1. Ti/Cu(100) (single adatom), not reacted with the substrate: r2SCAN+rVV10 (remark: this method missed its lab check) binding energy relative to the free atom (positive = bound) 3.45 eV
2. single Ir adatom on bare hexagonal La2O3(0001), including reactive configurations with the surface: GGA-PBEsol (remark: the same calculation in r2SCAN+rVV10 missed its lab check; it reacts with the surface, and a lower structure may well be missing) binding energy relative to the free atom (positive = bound) 3.85 eV
3. single Ir adatom on 4H-SiC(0001), with one H on each top Si atom, including reactive configurations with the surface: r2SCAN+rVV10 (remark: this method missed its lab check; it reacts with the surface, and a lower structure may well be missing) binding energy relative to the free atom (positive = bound) 4.74 eV
4. Mn/Ru(0001) (single adatom), not reacted with the substrate: r2SCAN+rVV10 (remark: this method missed its lab check) binding energy relative to the free atom (positive = bound) 3.65 eV
5. single Ru adatom on clean Si(100)-p(2×2) with buckled dimers, including reactive configurations with the surface: r2SCAN+rVV10 (remark: this method missed its lab check; it reacts with the surface, and a lower structure may well be missing) binding energy relative to the free atom (positive = bound) 4.96 eV
6. a single Ni adatom on bare AlN(10-10), unreacted with the surface: GGA-PBEsol (remark: the same calculation in r2SCAN+rVV10 missed its lab check) binding energy relative to the free atom (positive = bound) 3.34 eV
7. Bi/Co(0001) (single adatom), not reacted with the substrate: RPBE (remark: the same calculation in r2SCAN+rVV10 missed its lab check) binding energy relative to the free atom (positive = bound) 2.97 eV
8. W/Mo(110) (single adatom), not reacted with the substrate: GGA-PBEsol (remark: the same calculation in r2SCAN+rVV10 missed its lab check) binding energy relative to the free atom (positive = bound) 7.34 eV
9. isolated Pt adatom on the bare GaN(10-10) surface, not reacted with the substrate: r2SCAN+rVV10 (remark: this method missed its lab check) binding energy relative to the free atom (positive = bound) 4.08 eV
10. Co/Pt(111) (single adatom), not reacted with the substrate: RPBE (remark: the same calculation in r2SCAN+rVV10 missed its lab check) binding energy relative to the free atom (positive = bound) 3.41 eV
11. a single Cu adatom on bare α-Al2O3(0001), unreacted with the surface: GGA-PBEsol (remark: the same calculation in r2SCAN+rVV10 missed its lab check) binding energy relative to the free atom (positive = bound) 1.20 eV
12. single Mo adatom on β-Si3N4(10-10) with 4.5 NH2 and 4.5 NH per nm², not reacted with the substrate: GGA-PBEsol (remark: the same calculation in r2SCAN+rVV10 missed its lab check; may include a change of the surface itself; rests on an intact structure that is metastable against reacting with the surface) binding energy relative to the free atom (positive = bound) 0.69 eV
13. isolated W adatom on clean β-Mo2N(001), not reacted with the substrate: RPBE (remark: the same calculation in r2SCAN+rVV10 missed its lab check; rests on an intact structure that is metastable against reacting with the surface) binding energy relative to the free atom (positive = bound) 4.71 eV
14. a single Mo adatom on bare tetragonal W2N(001), of the β-Mo2N type, unreacted with the surface: r2SCAN+rVV10 (remark: this method missed its lab check; rests on an intact structure that is metastable against reacting with the surface; the slab's magnetism may be an artefact; the surface is metastable, as it has a lower form) binding energy relative to the free atom (positive = bound) 4.17 eV
15. single Ni adatom on θ-TaN(0001), with a full layer of NH in the places of the next N, not reacted with the substrate: r2SCAN+rVV10 (remark: this method missed its lab check; the program warned about an electronic state; the slab's magnetism may be an artefact; an idealized termination) binding energy relative to the free atom (positive = bound) 2.65 eV
16. single Ru adatom on bare Si0.5Ge0.5(100), with buckled dimers (p(2×2)), including reactive configurations with the surface: HSE06+D3(BJ)//r2SCAN+rVV10 (remark: the same calculation in r2SCAN+rVV10 missed its lab check; it reacts with the surface, and a lower structure may well be missing; the program warned about an electronic state) binding energy relative to the free atom (positive = bound) 4.15 eV
17. single Rh adatom on monolayer MoSe2, not reacted with the substrate: r2SCAN+rVV10 (remark: this method missed its lab check) binding energy relative to the free atom (positive = bound) 2.69 eV
18. a single Ir adatom on Ag(111), unreacted with the surface: GGA-PBEsol (remark: the same calculation in r2SCAN+rVV10 missed its lab check) binding energy relative to the free atom (positive = bound) 3.86 eV
19. isolated Ag adatom on the bare TaC(100) surface, not reacted with the substrate: GGA-PBEsol (remark: the same calculation in r2SCAN+rVV10 missed its lab check) binding energy relative to the free atom (positive = bound) 1.82 eV
20. W/m-HfO2(-111) (single adatom, clean surface), not reacted with the substrate: GGA-PBEsol (remark: the same calculation in r2SCAN+rVV10 missed its lab check; rests on an intact structure that is metastable against reacting with the surface) binding energy relative to the free atom (positive = bound) 2.81 eV
21. adsorbed W monomer on TiN(111) precovered with one monolayer of F in the positions of the next N atoms, not reacted with the substrate: GGA-PBEsol (remark: the same calculation in r2SCAN+rVV10 missed its lab check; rests on an intact structure that is metastable against reacting with the surface; an idealized termination) binding energy relative to the free atom (positive = bound) 0.08 eV
22. Ru/1T-HfS2 monolayer (single adatom), not reacted with the substrate: GGA-PBEsol (remark: the same calculation in r2SCAN+rVV10 missed its lab check) binding energy relative to the free atom (positive = bound) 5.70 eV
23. single Ir adatom on monolayer h-BN, not reacted with the substrate: r2SCAN+rVV10 (remark: this method missed its lab check) binding energy relative to the free atom (positive = bound) 1.06 eV
24. Ni/Rh(111) (single adatom), not reacted with the substrate: RPBE (remark: the same calculation in r2SCAN+rVV10 missed its lab check) binding energy relative to the free atom (positive = bound) 3.20 eV
25. W/Ir(111) (single adatom), not reacted with the substrate: RPBE (remark: the same calculation in r2SCAN+rVV10 missed its lab check) binding energy relative to the free atom (positive = bound) 6.13 eV
26. single Ru adatom on clean NiSi(010) (Pnma setting with b as the shortest axis), including reactive configurations with the surface: r2SCAN+rVV10 (remark: this method missed its lab check; it reacts with the surface, and a lower structure may well be missing; the thin slab distorts; the surface is metastable, as it has a lower form) binding energy relative to the free atom (positive = bound) 7.02 eV
27. a single Sb adatom on α-cristobalite SiO2(101) with 4.9 F per nm², unreacted with the surface: rev-vdW-DF2 (remark: the same calculation in r2SCAN+rVV10 missed its lab check) binding energy relative to the free atom (positive = bound) 0.16 eV
28. a single Ru adatom on bare monoclinic ZrO2(-111), unreacted with the surface: rev-vdW-DF2 (remark: the same calculation in r2SCAN+rVV10 missed its lab check; rests on an intact structure that is metastable against reacting with the surface) binding energy relative to the free atom (positive = bound) 3.14 eV
29. single Ag adatom on a free monolayer of MoS2, with one top S in 16 missing, not reacted with the substrate: rev-vdW-DF2 (remark: the same calculation in r2SCAN+rVV10 missed its lab check) binding energy relative to the free atom (positive = bound) 2.28 eV
30. tantalum adatom on graphene, not reacted with the substrate: r2SCAN+rVV10 (remark: this method missed its lab check) binding energy relative to the free atom (positive = bound) 1.75 eV
31. single Sb adatom on monolayer WSe2, not reacted with the substrate: r2SCAN+rVV10 (remark: this method missed its lab check) binding energy relative to the free atom (positive = bound) 0.25 eV
32. single Mo adatom on bare rutile TiO2(110), not reacted with the substrate: GGA-PBEsol (remark: the same calculation in r2SCAN+rVV10 missed its lab check; depends on the slab's thickness) binding energy relative to the free atom (positive = bound) 3.17 eV